formula; space group; case; method; result
Ge4 S1 Se3; #160; temperature: 600, bands: hse06, carriers: holes, doping: 19; AMSET without the carriers' screening of phonons (r²SCAN's bands fitted to HSE06's, with spin-orbit coupling); "mobility of holes at 600 K by AMSET 35 cm²/(V s); mobility of holes at 600 K by AMSET along the second-best axis 46 cm²/(V s); share of polar phonons in the pure crystal's scattering of holes at 600 K 82 %; rate at which polar phonons scatter holes in the pure crystal at 600 K 66.2 per ps; mobility with 10¹⁹ holes per cm³ at 600 K by AMSET 31 cm²/(V s); conductivity with 10¹⁹ holes per cm³ at 600 K by AMSET 102 S/cm"
manganese cobalt germanide Mn2Co7Ge3; #139; -; r2SCAN meta-GGA; net magnetic moment 1.30 μB/atom